Simulation summary

We ran hybrid DFT (HSE06) on SrLaSnSbO7 (space group Imma) and found that its computed smallest valence-to-conduction band separation at the same k-point is 2.92 eV.
We ran hybrid DFT (HSE06) on lithium zinc tungsten oxide (Li4ZnWO6) (space group C2/m, No. 12) and found that its computed smallest valence-to-conduction band separation at the same k-point is 4.02 eV, its ρ is 5.79 g/cm3 and its energy above the convex hull of competing phases is 47 meV per atom.